First-principles data

NaLaTe2 (R-3m), (10-10) surface, 4.0 Å film by r2SCAN => electron affinity 3.70 eV
Li₂TaNbN₄ (C2/m), (010) facet, 6.1 Å thick film by LDA => electron affinity 3.25 eV
WSSe (Cm), 2D form, 1-layer by LDA (remark: doubtful) => electron affinity 4.02 eV
InAs, thin (110)-oriented layer, t ≈ 9 Å, outermost As atoms replaced with Sb by HSE06@PBE => electron affinity 3.59 eV
TiO₂(B) (C2/m), (001) facet, 12.5 Å thick film by PBEsol => electron affinity 4.44 eV; vs lab value: TiO2 (phase not stated): electron affinity = 4 eV
TaNbSe₂S₂I₄, 2D form by LDA+SOC => electron affinity 3.95 eV
TiGe (P6₃/mmc), (0001) facet, 7.6 Å thick film by r2SCAN => electron affinity 4.44 eV
Ga₃As₂P (I4̄m2), (100) facet, 4.0 Å thick film by PBE0@PBE => electron affinity 2.97 eV
ZnWO4 (P2/c), (001) surface, 7.5 Å film by PBE => electron affinity 4.74 eV
In₂SeS (R3m), 2D form, 4 layers thick by HSE06@PBE (remark: doubtful) => electron affinity 4.94 eV
HfOS (P2₁3), (001) facet, 5.6 Å thick film by HSE06@PBE => electron affinity 2.62 eV
Mg₄Se₃Te (Cm), (010) facet, 6.4 Å thick film by PBEsol => electron affinity 3.35 eV
rock-salt KCl (Fm3̄m), (001) facet, 6.2 Å thick film by r2SCAN => electron affinity 0.76 eV; vs lab value: KCl (Fm-3m): electron affinity = 0.4 eV
cristobalite-like GeSe₂ (I4̄2d), (110) facet, 10.2 Å thick film by LDA => electron affinity 4.89 eV
NaLaO2 (I41/amd), (001) surface, 8.5 Å film by PBE (remark: doubtful: the cell isn't fully relaxed) => electron affinity 1.12 eV
GaAlAsSb (P3m1), (112̄0) facet, 6.3 Å thick film by PBEsol => electron affinity 4.66 eV